Crystal & Space group & Case & Theory & Remark & Result \\
\hline
3C-carborundum & - & Cu_Si defect, 3C polytype, charge 0, spin 3/2, about Td symmetry, nucleus: Si with 4 C at 1.86 to 1.89 Å, 3.09 Å from the atom with the most spin, mean of 12 alike & PBEsol on HSE06 geometries & - & integrated spin magnetization in the atom's Voronoi volume 0.017 electrons \\
HfZrO4 (hafnium zirconate) & No. 7 & Sc_Hf–Si_Hf, polar orthorhombic phase, Hf and Zr in alternate (001) planes, charge 0, spin 1/2, about C1 symmetry, nucleus: Sc with 7 O at 2.04 to 2.80 Å, part of the defect, 2.8 Å from the atom with the most spin & PBEsol on HSE06 geometries & a lower, rearranged state exists & integrated spin magnetization in the atom's Voronoi volume -0.001 electrons \\
beta-Si3N4 & P63/m & Al on Si's site next to Ti on Si's site, charge 0, spin 1/2, about C1 symmetry, nucleus: Si with 4 N at 1.73 to 1.74 Å, 3.34 Å from the atom with the most spin & r2SCAN on HSE06 geometries & - & integrated spin magnetization in the atom's Voronoi volume 0.000 electrons \\
monoclinic HfO2 & P21/c & Sc on Hf's site next to Si on Hf's site, charge -2, spin 1/2, about C1 symmetry, nucleus: Hf with 7 O at 2.03 to 2.25 Å, 3.44 Å from the atom with the most spin & PBEsol on HSE06 geometries & - & integrated spin magnetization in the atom's Voronoi volume 0.012 electrons \\
zinc-blende GaP & F-43m & Sn on P's site, charge +1, spin 1, about C3v symmetry, nucleus: P with 4 Ga at 2.34 to 2.38 Å, 3.88 Å from the atom with the most spin, mean of 6 alike & DD-PBE0 on HSE06 geometries & the ground state is unsure & integrated spin magnetization in the atom's Voronoi volume 0.069 electrons \\
cubic yttrium sesquioxide & - & Hf_Y defect, charge 0, spin 1/2, on the Y site with 6 O at a mean 2.28 Å, about C1 symmetry, nucleus: Y with 6 O at 2.24 to 2.38 Å, 3.81 Å from the atom with the most spin & r2SCAN on HSE06 geometries & - & integrated spin magnetization in the atom's Voronoi volume 0.127 electrons \\
hexagonal lanthanum sesquioxide & No. 164 & Ni_La defect, charge -1, spin 1, about C3v symmetry, nucleus: La with 7 O at 2.37 to 2.86 Å, 3.94 Å from the atom with the most spin, mean of 6 alike & HSE & - & integrated spin magnetization in the atom's Voronoi volume 0.001 electrons \\
m-zirconium(IV) oxide & - & La_Zr–Nb_Zr, charge -1, spin 1/2, about C1 symmetry, nucleus: La with 7 O at 2.27 to 2.45 Å, part of the defect, 3.37 Å from the atom with the most spin & r2SCAN on HSE06 geometries & - & integrated spin magnetization in the atom's Voronoi volume 0.002 electrons \\
hafnon (hafnium(IV) silicate) & - & Sc_Hf defect, charge +1, spin 1, about C1 symmetry, nucleus: Si with 4 O at 1.60 to 1.71 Å, 1.71 Å from the atom with the most spin & HSE & a lower, rearranged state exists & integrated spin magnetization in the atom's Voronoi volume -0.012 electrons; s contribution to the site's PAW-sphere spin magnetisation -0.003 electrons; Np↑ − Np↓ in the atom's PAW sphere -0.010 electrons; atomic d spin population ρd (PAW sphere) -0.002 electrons \\
diamond cubic elemental silicon & - & In_Si–Cr_i, charge +1, spin 2, about Cs symmetry, nucleus: Cr with 9 Si at 2.52 to 2.85 Å and 1 In at 2.61 Å, part of the defect and with the most spin & DD-PBE0 on HSE06 geometries & - & integrated spin magnetization in the atom's Voronoi volume 3.505 electrons \\
diamond-cubic germanium & No. 227 & Mn_Ge defect, at the measured lattice, charge -2, spin 5/2, about Td symmetry, nucleus: Mn with 4 Ge at 2.45 to 2.46 Å, part of the defect and with the most spin & PBEsol on HSE06 geometries & - & integrated spin magnetization in the atom's Voronoi volume 4.140 electrons \\
cubic gallium monoarsenide & - & Au_Ga defect, charge 0, spin 1, about C3v symmetry, nucleus: As with 3 Ga at 2.43 to 2.46 Å and 1 Au at 2.53 Å, 2.53 Å from the atom with the most spin, mean of 3 alike & HSE & the ground state is unsure; sensitive to the k-mesh & integrated spin magnetization in the atom's Voronoi volume 0.272 electrons; s contribution to the site's PAW-sphere spin magnetisation 0.008 electrons; Np↑ − Np↓ in the atom's PAW sphere 0.146 electrons; atomic d spin population ρd (PAW sphere) 0.001 electrons \\
cubic C (carbon) & No. 227 & Be_C–Mg_C, charge 0, spin 1, about C3v symmetry, nucleus: C with 4 C at 1.53 to 1.54 Å, 2.39 Å from the atom with the most spin, mean of 6 alike & r2SCAN on HSE06 geometries & - & integrated spin magnetization in the atom's Voronoi volume 0.035 electrons \\
wurtzite aluminium nitride & No. 186 & Os_Al defect, charge +2, spin 1/2, about Cs symmetry, nucleus: Os with 4 N at 1.87 to 2.01 Å, part of the defect and with the most spin & DD-PBE0 on HSE06 geometries & - & integrated spin magnetization in the atom's Voronoi volume 0.657 electrons \\
corundum (aluminum(III) oxide) & - & Ca_Al–Y_Al, charge 0, spin 1/2, about C1 symmetry, nucleus: Al with 6 O at 1.81 to 1.98 Å, 1.96 Å from the atom with the most spin & PBEsol on HSE06 geometries & - & integrated spin magnetization in the atom's Voronoi volume -0.005 electrons \\
zinc-blende InP & F-43m & S on P's site next to a vacancy of In, charge 0, spin 1, about Cs symmetry, nucleus: P with 3 In at 2.55 to 2.56 Å, with the most spin, mean of 2 alike & HSE & the ground state is unsure & integrated spin magnetization in the atom's Voronoi volume 0.769 electrons; s contribution to the site's PAW-sphere spin magnetisation 0.019 electrons; Np↑ − Np↓ in the atom's PAW sphere 0.378 electrons; atomic d spin population ρd (PAW sphere) -0.001 electrons \\
low quartz (silicon(IV) oxide) & - & C_O–K_i, charge +1, spin 1, about C1 symmetry, nucleus: Si with 3 O at 1.59 to 1.63 Å and 1 C at 1.82 Å, 1.82 Å from the atom with the most spin & r2SCAN on HSE06 geometries & - & integrated spin magnetization in the atom's Voronoi volume 0.026 electrons \\
tetragonal strontium titanium trioxide & No. 140 & Os_Ti defect, charge 0, spin 1, about C1 symmetry, nucleus: Os with 6 O at 1.93 to 2.00 Å, part of the defect and with the most spin & DD-PBE0 on HSE06 geometries & some of the distortion may be the host's own & integrated spin magnetization in the atom's Voronoi volume 1.331 electrons \\